Formula & Symmetry & Case & Method & Remark & Reciprocal of the direction-averaged inverse hole effective mass [m_0] \\
\hline
La2NiAlO6 & C2/m & - & RPBE & doubtful: the gap is so narrow that the bands may be inverted & 2.433 \\
NbO$_{4}$Y & P-4m2, tetragonal & - & PBE & - & 1.459 \\
HfN$_{8}$Si$_{5}$ & I-4, tetragonal & fixed HfGe$_{5}$N$_{8}$ cell & PBE & doubtful & 2.658 \\
AlN$_{2}$Y & P3m1, trigonal & - & PBEsol & - & 1.889 \\